Calculated properties

Compound  Space group  System  Theory  Remark  Result
Al3N2P  P31m, No. 157  on the lattice of Ga3N2P  DFT-PBEsol  -  calculated electronic band gap 1.0 eV
Zr5TiSn2  I4/mmm  +4.5% shear strain between [001] and [110]  DFT (r2SCAN)  -  electronic DOS in a window of about ±0.2 eV centered on the Fermi energy 1.134 states/eV per atom; strain energy 10.95 meV atom⁻¹; τ_shear 3.562 GPa
ZrTa2N  P4/nmm  -  DFT (r2SCAN)  -  electron-phonon resistivity at 300 K 33 μΩ cm
SrHfN2  P4/nmm, No. 129  on the lattice of SrTiN2  mBJ  -  calculated electronic band gap 2.2 eV
InCu2Sn4  R-3m, No. 166  -  DFT-PBEsol  -  second-order elastic constant C33 77.98 GPa; second-order elastic constant C44 25.27 GPa; νH 0.364; longitudinal wave speed cL in a polycrystal 3.485 km/s; speed of sound (shear waves, polycrystal) 1.610 km/s; Debye temperature from elastic wave velocities 191.3 K
Cs2TaOF5  I4mm  -  r2SCAN+D3(BJ)-ATM  -  average volume per atom 21 A^3/atom
HfTaNi4Si4  Cmmm, No. 65  at 15 GPa  r2SCAN+rVV10  -  electronic DOS in a window of about ±0.2 eV centered on the Fermi energy 0.502 states/eV per atom
KNaAu2Te2  Amm2, No. 38  -  DFT (r2SCAN)  -  average electron effective mass 0.45 m₀
CaAg4Sb2  R-3m, No. 166  -  MACE-MPA-0 (machine-learned potential)  -  average volume per atom 23 A^3/atom
NaCuAl2Se4  I-4, No. 82  -  DFT-PBEsol  -  static dielectric constant ε0 9
Rh2PtInB  P4/mmm  -  MACE-MPA-0 (machine-learned potential)  -  Hill shear modulus 52.65 GPa; Hill Young's modulus EH 144.8 GPa; second-order elastic constant C11 322.8 GPa; second-order elastic constant C12 143.9 GPa; second-order elastic constant C13 117.8 GPa; second-order elastic constant C33 334.4 GPa
Al2PAs  P-4m2, No. 115  at 8 GPa  PBEsol on HSE06 bands + SOC  doubtful  hole mobility μh along [001] at 300 K 175.7 cm²/(V s)
SnSTe  I212121  -2% uniaxial strain along [100]  hybrid DFT (HSE06)  without LO-TO splitting  ω_max(Γ) 336 cm⁻¹
Ag2ZnSiO4  I-4, No. 82  -  SevenNet-l3i5 (machine-learned potential)  -  second-order elastic constant C44 6.96 GPa; νH 0.449; longitudinal wave speed cL in a polycrystal 4.471 km/s; speed of sound (shear waves, polycrystal) 1.357 km/s; Debye temperature from elastic wave velocities 193.3 K
ScCo2Ag  P4/mmm, No. 123  -  DFT (LDA)  -  E_form 0.0 eV per atom
PtNi5  P2/m, No. 10  -  r2SCAN+rVV10  -  electronic DOS in a window of about ±0.4 eV centered on the Fermi energy 1.149 states/eV per atom; spin polarization near the Fermi level -73.47 %; largest local magnetic moment (spin contribution) 0.860 μB